Computed values

Task: estimate the binary-encounter-Bethe (BEB) theory on Hartree-Fock orbitals with an ωB97M-V threshold result for gaseous NBr2 (name: nitrogen dibromide) (remark: not checked against measurements).
Answer: total electron-impact ionization cross section at 70 eV 9.32 Å², total electron-impact ionization cross section at 100 eV 8.88 Å², total electron-impact ionization cross section at 200 eV 6.83 Å², total electron-impact ionization cross section at 500 eV 3.90 Å² and total electron-impact ionization cross section at 1000 eV 2.34 Å²

Task: estimate the binary-encounter-Bethe (BEB) theory on Hartree-Fock orbitals with an ωB97M-V threshold result for gaseous Os(OH)2 (name: dihydroxoosmium) (remark: not checked against measurements; its ionization threshold is unsure; Hartree-Fock's electronic state may differ from DFT's; a ground state's spin is unsure).
Answer: total electron-impact ionization cross section at 70 eV 8.80 Å², total electron-impact ionization cross section at 100 eV 8.80 Å², total electron-impact ionization cross section at 200 eV 7.35 Å², total electron-impact ionization cross section at 500 eV 4.52 Å² and total electron-impact ionization cross section at 1000 eV 2.80 Å²

Task: estimate the binary-encounter-Bethe (BEB) theory on Hartree-Fock orbitals with an ωB97M-V threshold result for gaseous Zn(SH)2 (name: bis(sulfanyl)zinc) (remark: not checked against measurements).
Answer: total electron-impact ionization cross section at 70 eV 10.7 Å², total electron-impact ionization cross section at 100 eV 10.2 Å², total electron-impact ionization cross section at 200 eV 7.95 Å², total electron-impact ionization cross section at 500 eV 4.77 Å² and total electron-impact ionization cross section at 1000 eV 2.96 Å²

Task: estimate the binary-encounter-Bethe (BEB) theory on Hartree-Fock orbitals with an ωB97M-V threshold result for gaseous VO(NH2)3 (name: triamidooxovanadium) (remark: not checked against measurements; Hartree-Fock's electronic state may differ from DFT's).
Answer: total electron-impact ionization cross section at 70 eV 11.9 Å², total electron-impact ionization cross section at 100 eV 12.0 Å², total electron-impact ionization cross section at 200 eV 10.0 Å², total electron-impact ionization cross section at 500 eV 6.15 Å² and total electron-impact ionization cross section at 1000 eV 3.80 Å²

Q: What does binary-encounter-Bethe (BEB) theory on Hartree-Fock orbitals with an ωB97M-V threshold give for gaseous Pd(OH) (name: hydroxopalladium) (remark: not checked against measurements; Hartree-Fock's electronic state may differ from DFT's)?
A: The total electron-impact ionization cross section at 70 eV is 7.74 Å², the total electron-impact ionization cross section at 100 eV is 7.80 Å², the total electron-impact ionization cross section at 200 eV is 6.63 Å², the total electron-impact ionization cross section at 500 eV is 4.15 Å² and the total electron-impact ionization cross section at 1000 eV is 2.58 Å².

Q: What does binary-encounter-Bethe (BEB) theory on Hartree-Fock orbitals with an ωB97M-V threshold give for gaseous SH(OiPr) (name: hydrido(isopropoxo)sulfur) (remark: not checked against measurements)?
A: The total electron-impact ionization cross section at 70 eV is 12.9 Å², the total electron-impact ionization cross section at 100 eV is 12.6 Å², the total electron-impact ionization cross section at 200 eV is 10.1 Å², the total electron-impact ionization cross section at 500 eV is 5.94 Å² and the total electron-impact ionization cross section at 1000 eV is 3.60 Å².

Q: What does binary-encounter-Bethe (BEB) theory on Hartree-Fock orbitals with an ωB97M-V threshold give for gaseous RuOBr4 (name: tetrabromooxoruthenium) (remark: not checked against measurements; Hartree-Fock's electronic state may differ from DFT's)?
A: The total electron-impact ionization cross section at 70 eV is 19.8 Å², the total electron-impact ionization cross section at 100 eV is 19.1 Å², the total electron-impact ionization cross section at 200 eV is 14.9 Å², the total electron-impact ionization cross section at 500 eV is 8.64 Å² and the total electron-impact ionization cross section at 1000 eV is 5.22 Å².

Q: What does binary-encounter-Bethe (BEB) theory on Hartree-Fock orbitals with an ωB97M-V threshold give for gaseous Zr(OMe)4(OH2) (name: aquatetramethoxozirconium) (remark: not checked against measurements; Hartree-Fock's electronic state may differ from DFT's)?
A: The total electron-impact ionization cross section at 70 eV is 23.1 Å², the total electron-impact ionization cross section at 100 eV is 23.3 Å², the total electron-impact ionization cross section at 200 eV is 19.5 Å², the total electron-impact ionization cross section at 500 eV is 11.9 Å² and the total electron-impact ionization cross section at 1000 eV is 7.31 Å².

Task: estimate the binary-encounter-Bethe (BEB) theory on Hartree-Fock orbitals with an ωB97M-V threshold result for gaseous BMeI2 (name: diiodo(methyl)borane) (remark: not checked against measurements).
Answer: total electron-impact ionization cross section at 70 eV 14.7 Å², total electron-impact ionization cross section at 100 eV 13.6 Å², total electron-impact ionization cross section at 200 eV 10.1 Å², total electron-impact ionization cross section at 500 eV 5.58 Å² and total electron-impact ionization cross section at 1000 eV 3.31 Å²

Task: estimate the binary-encounter-Bethe (BEB) theory on Hartree-Fock orbitals with an ωB97M-V threshold result for gaseous IrMeCl (name: chloro(methyl)iridium) (remark: not checked against measurements; its ionization threshold is unsure; Hartree-Fock's electronic state may differ from DFT's; a ground state's spin is unsure).
Answer: total electron-impact ionization cross section at 70 eV 12.0 Å², total electron-impact ionization cross section at 100 eV 11.7 Å², total electron-impact ionization cross section at 200 eV 9.27 Å², total electron-impact ionization cross section at 500 eV 5.46 Å² and total electron-impact ionization cross section at 1000 eV 3.31 Å²

Task: estimate the binary-encounter-Bethe (BEB) theory on Hartree-Fock orbitals with an ωB97M-V threshold result for gaseous GeH2(CO) (name: carbonyldihydridogermanium) (remark: not checked against measurements).
Answer: total electron-impact ionization cross section at 70 eV 7.07 Å², total electron-impact ionization cross section at 100 eV 6.71 Å², total electron-impact ionization cross section at 200 eV 5.18 Å², total electron-impact ionization cross section at 500 eV 3.00 Å² and total electron-impact ionization cross section at 1000 eV 1.81 Å²

Q: What does binary-encounter-Bethe (BEB) theory on Hartree-Fock orbitals with an ωB97M-V threshold give for gaseous CuCl(NCMe) (name: (acetonitrile)chlorocopper) (remark: not checked against measurements; its ionization threshold is unsure; Hartree-Fock's electronic state may differ from DFT's)?
A: The total electron-impact ionization cross section at 70 eV is 11.9 Å², the total electron-impact ionization cross section at 100 eV is 12.0 Å², the total electron-impact ionization cross section at 200 eV is 10.3 Å², the total electron-impact ionization cross section at 500 eV is 6.62 Å² and the total electron-impact ionization cross section at 1000 eV is 4.19 Å².